Within r2SCAN+rVV10, amorphous Zn74Ge26 oxide (remark: a learned potential made the glass; this method failed its lab check; its conductivities tend to be low) is found to have a thermal conductivity at room temperature from Allen-Feldman theory of 0.715 W m-1 K-1 and a thermal diffusivity κ/(ρc) at room temperature of 0.278 mm²/s.
amorphous Ge48Se38Te14 was studied in r2SCAN+rVV10 (remark: a learned potential made the glass), where its ion-clamped dielectric constant equals 13.3 and its static dielectric constant ε_0 equals 26.1.